{"formula": "rhombohedral C₇Ta₅V₂", "sg": "R-3m, #166", "xc": "GAM", "density of states within about 0.4 eV of the Fermi level [states/eV per atom]": 0.391}
{"formula": "cubic AsNi₂", "sg": "Fm-3m, #225", "xc": "r2SCAN+rVV10", "density of states within about 0.4 eV of the Fermi level [states/eV per atom]": 0.786}